r²SCAN gives O diffusion along the Σ9 (221)[1-10] symmetric tilt grain boundary in bcc Mo (remark: this method missed its lab check) an E_segr vs the solute in its ground-state site in bulk Mo (<0 = bound) of -2.85 eV.
LAK on r2SCAN geometries gives a Ga atom (bonded to 5 O; to 4 O without the defect; 3.76 Å from the defect) at an O vacancy holding two H (charge 0; as two H on metals; the missing O was bonded to 2 Ga and 1 Zn; nearest metals Ga at 1.8 Å, Ga at 2.4 Å, Zn at 2.6 Å, Ga at 3.0 Å and Ga at 3.6 Å) in amorphous mixed oxide of indium, gallium and zinc in the atomic proportions 1:4:1 (remark: such values missed their lab check; a learned potential made the glass; includes a lasting rearrangement of the glass) a ⁷¹Ga quadrupole coupling C_Q (eQV_zz/h) of -8.3 MHz.
r2SCAN+rVV10 predicts that ZrO2:La (Pca2₁, 6.25% cation-site substitution, 1.56% of O sites vacant for charge balance) ((001) film under -2% biaxial strain, one quasirandom Zr30La2O63 supercell, lowest of the unconstrained polarization-reversal paths found, 32 f.u. reversed) (remark: not checked against measurements) has a polarization reversal barrier of 25.6 meV per formula unit.
HSE06 predicts that F on O's site next to Ti on Ga's site in β-Ga2O3 [C2/m] (charge +1, spin 1/2, on the O site with 3 Ga at a mean 1.91 Å and the Ga site with 6 O at a mean 2.00 Å, about C1 symmetry) has a total spin population on the F atoms of 0.02 electrons, a total spin population on the Ga atoms of 0.02 electrons, a total spin population on the O atoms of 0.06 electrons and a total spin population on the Ti atoms of 0.91 electrons.
PBEsol on rescaled r2SCAN geometries predicts that He trapped at a vacancy of N in molybdenum mononitride [Pnma] (He coordinated by 4 Mo and 3 N) (remark: not checked against measurements) has a vacancy trapping energy of interstitial helium neglecting zero-point energy (positive when trapping is favorable) of 1.30 eV and a He–vacancy binding energy (relative to interstitial He, positive for attraction, with r2SCAN ZPE correction) of 1.36 eV.
DD-PBE0 on HSE06 geometries predicts that the In–Ga complex (InSn–GaSn) in rutile tin(IV) oxide [P42/mnm] (charge -1, spin 1/2, about Cs symmetry, nucleus: Sn with 6 O at 2.05 to 2.09 Å, 3.61 Å from the atom with the most spin) (remark: the isotropic part lacks core polarization) has an isotropic ¹¹⁹Sn hyperfine coupling constant A_iso of 16.3 MHz and an anisotropic part (A∥ − a)/2 of the ¹¹⁹Sn hyperfine interaction of -0.46 MHz.
r2SCAN+rVV10 gives the band of the rock of CH3 bonded to In (the higher in wavenumber of 2 such; one mode per cell) at the reacting site after the step InMe3 → InMe2* + Me* on uncovered (0001) face of ruthenium (cell covering 1.0 square nanometres) (remark: such values missed their lab check in r2SCAN+rVV10; the product may have lower forms) a vibrational frequency in the harmonic approximation of 713 cm^-1 and a harmonic frequency with H replaced by D of 539 cm^-1.
r2SCAN ΔSCF gives the Si–N complex (SiAl–NO) in rhombohedral lanthanum aluminium oxide (charge 0, atom: N with 1 Si at 1.79 Å, 1 Al at 1.95 Å and 4 La at 2.52 to 2.77 Å, part of the defect) (remark: such values missed their lab check) a N 1s BE shift referenced to the nitrogen-on-oxygen defect with charge -1 of 0.55 eV, an initial-state contribution to the N 1s core-level shift relative to substitutional N on the O site in charge state -1 of 0.49 eV and a final-state relaxation contribution to the N 1s BE shift (reference: N on the O sublattice at charge -1) of 0.06 eV.